DFT results

gallium nitride (GaN), complex formed by an interstitial F atom and Ga-site Al (F(i)–Al(Ga)), charge 0, spin 1/2, about Cs symmetry, nucleus: F with 1 Al at 1.72 Å, part of the defect, 2.1 Å from the atom with the most spin | PBEsol on HSE06 geometries (remark: this charge is never the stable one) | net spin on the atom (in its Voronoi cell): 0.093 electrons